crystal & symmetry & system & theory & remark & result \\
\hline
C & Fd-3m, No. 227 & native C interstitial adjacent to substitutional B (C_{i}–B_{C}), in its lowest form at each charge & DD-r²SCAN & - & E(0/+) - E_VBM 1.22 eV; dε(+1/0)/dP, referenced to the VBM 3 meV/GPa; pressure coefficient of EC − ε(+1/0) 2 meV/GPa \\
rutile SnO2 & - & N incorporated on the O sublattice (N_{O}), net spin 0 μB at charge +5 and 1 μB at charge +4 & DFT-HSE06 & it has rearranged away from the named sites; the same atoms are lower as another defect; an unsure charge correction & E(4+/5+) - E_VBM 0.33 eV; E_CBM - E(4+/5+) 2.53 eV \\
interstitial rhodium impurity in amorphous hydrogenated silicon-rich nitride (SiN:H, 13% H) & - & mean over cells' lowest sites & HSE06 on r²SCAN geometries & not checked against measurements; the glass is a bond-switching model & E(0/+) - E_VBM 1.29 eV; acceptor ionization energy (-/0) 1.43 eV \\
hexagonal La2O3 & - & Mn in an interstitial position (Mn_{i}) & r²SCAN with HSE06 band edges & a lower state may be missing; less sure for a partly filled d or f shell; r2SCAN misplaces the host's 4f levels; an unsure finite-size correction; the host's gap may be too narrow & E(3+/4+) - E_VBM 1.45 eV; E_CBM - E(3+/4+) 3.83 eV \\
Cu2O & Pn-3m & interstitial H, net spin 0 μB at charge +1 and 1 μB at charge 0, in a metastable form at charge +1 & DFT-HSE06 & - & E(0/+) - E_VBM 0.36 eV; donor ionization energy (0/+) 1.68 eV \\
HfZrO4 & Pc, No. 7 & Ti incorporated on the Hf sublattice adjacent to Sr incorporated on the Hf sublattice (Ti_{Hf}–Sr_{Hf}), an ordered alloy, in its lowest form at each charge & DD-r²SCAN & the pair may not be bound; not checked against measurements & E(3-/2-) - E_VBM 4.55 eV; dε(-2/-3)/dP, referenced to the VBM 25 meV/GPa; pressure coefficient of EC − ε(-2/-3) -11 meV/GPa \\
4H-SiC & P63mc, No. 186 & C monovacancy adjacent to B incorporated on the C sublattice (V_{C}–B_{C}), on the quasi-cubic site of C and the quasi-cubic site of C, net spin 1 μB at charge 0 and 0 μB at charge -1 & HISS & this method missed its lab check & acceptor ionization energy (-/0) 2.34 eV; E_CBM - E(-/0) 1.34 eV \\
beta-Ga2O3 & C2/m, No. 12 & Ga monovacancy adjacent to Ca incorporated on the Ga sublattice (V_{Ga}–Ca_{Ga}), on the Ga site with 4 O neighbours at a mean 1.84 Å and the Ga site with 6 O neighbours at a mean 2.00 Å, net spin 1 μB at charge -1 and 0 μB at charge -2 & DD-r²SCAN & one charge is never the lowest (negative U) & E(2-/-) - E_VBM 3.23 eV; E_CBM - E(2-/-) 2.31 eV \\
wurtzite AlN & - & C incorporated on the N sublattice adjacent to C incorporated on the N sublattice (C_{N}–C_{N}), in its lowest form at each charge & DFT-r2SCAN & the spin is unsure; not checked against measurements & E(0/2+) - E_VBM 0.78 eV; dε(+2/0)/dP, referenced to the VBM -18 meV/GPa; pressure coefficient of EC − ε(+2/0) 60 meV/GPa \\
InGaZnO4 & P2/m & Al on Zn's site next to interstitial O, with its cations ordered, net spin 0 μB at charge +1 and 1 μB at charge 0, in a metastable form at charge +1 & DD-r²SCAN & one charge is never the lowest (negative U) & E(0/+) - E_VBM 2.44 eV; donor ionization energy (0/+) 1.64 eV \\
InAlP2 & P-4m2, No. 115 & W incorporated on the Al sublattice (W_{Al}) & DFT-HSE06 & spin-orbit coupling matters here, and is left out; less sure for a partly filled d or f shell; a charge may not be stable & E(+/2+) - E_VBM 0.10 eV; E_CBM - E(+/2+) 2.17 eV \\
added iridium atom in sp²-hybridized amorphous BN & - & mean over cells' lowest sites & HSE06 on r²SCAN geometries & not checked against measurements; the glass is a bond-switching model; the guest binds to a flaw of the glass in some cells & E(0/+) - E_VBM 1.18 eV; acceptor ionization energy (-/0) 1.89 eV \\
rocksalt MgO & - & Pt incorporated on the Mg sublattice (Pt_{Mg}), net spin 1 μB at charge +1 and 2 μB at charge 0 & DD-r²SCAN & - & E(0/+) - E_VBM 4.14 eV; donor ionization energy (0/+) 4.48 eV \\
fluorite CaF2 & - & F monovacancy adjacent to Y incorporated on the Ca sublattice (V_{F}–Y_{Ca}), in its lowest form at each charge & DD-r²SCAN & not checked against measurements & acceptor ionization energy (-/0) 11.63 eV; dε(0/-1)/dP, referenced to the VBM 38 meV/GPa; pressure coefficient of EC − ε(0/-1) 33 meV/GPa \\
O adatom on free-standing monolayer SnO & - & - & r²SCAN+rVV10 & at one charge the adatom has sunk in, nearly as a split interstitial; one charge is never the lowest in HSE06 (negative U); such values missed their lab check & E(2-/-) - E_VBM 2.18 eV; E_CBM - E(2-/-) 1.24 eV; (-1/-2) transition level referenced to vacuum -3.67 eV \\
MgAl2O4 spinel & - & Se incorporated on the O sublattice (Se_{O}) & G₀W₀@r²SCAN + r²SCAN relaxation energies & an unsure finite-size correction; a charge may not be stable; the host's gap may be too narrow; not converged with the cell's size; not checked against measurements & E(3+/4+) - E_VBM 1.93 eV \\